Calculated properties

formula, symmetry, theory, theoretical band gap [eV], lab value
AgAsS2, "C2/c, #15", hybrid DFT (HSE06), 1.25, "AgAsS2 (phase not stated): band gap 2.08 eV (295 K, indirect, polarization perpendicular to crystal axis, indirect absorption edge)"